Crystal; Case; Method; Remark; Result
amorphous gallium-zinc oxide (1:5 Ga:Zn); "nearest metal to an H on metal at an O vacancy holding one H (charge -1; with two electrons trapped on metals)"; HSE06 ΔSCF on r2SCAN geometries; "not checked against measurements; a learned potential made the glass; without the cell's charged background, about 0.2 eV higher per unit of positive charge; some sites may ionize in a larger cell; most sites are probably less stable than at charge +1"; "Ga 2p XPS binding-energy shift from the element's average in the defect-free film (mean over 4 Ga-occupied sites) -0.07 eV; lowest Ga 2p binding energy shift among 4 Ga sites with respect to the Ga average in the defect-free film -0.37 eV; ΔBE(Ga 2p) relative to the Ga mean in the defect-free film (max of 4 Ga sites) 0.49 eV"
gallium arsenide; cobalt interstitial defect, charge +1, spin 1, about Td symmetry, nucleus: Ga with 4 As at 2.45 to 2.46 Å, 8.39 Å from the atom with the most spin, mean of 24 alike; PBEsol on HSE06 geometries; -; spin density integrated over the atom's Voronoi cell 0.001 electrons
the reaction CH3OH* → CH3* + OH* on Ir(111) precovered with 2.5 Me-amd per nm²; 1.61 nm² cell, Me-amd: N,N'-dimethylacetamidinate; rev-vdW-DF2; not checked against measurements; reaction energy for separately adsorbed reactants and products -0.04 eV
α-cristobalite SiO2(101) with 4.9 single silanols per nm²; "reaction O-Al(iBu)2* → O-AlH(iBu)* + Me2C=CH2 (β-hydride elimination; following O-H* + Al(iBu)3 → O-Al(iBu)2* + isobutane; the grafted Al is bonded to one O and one OH of the surface), 1.63 nm² cell"; HSE06-D3(BJ)//r2SCAN+rVV10; not checked against measurements; "ΔE_rxn (to separated products) 2.05 eV; E_rxn to the separated products, at the best site found 1.29 eV; ΔE to the adsorbed products (before desorption) 1.22 eV; E_des of the gas-phase product 0.83 eV"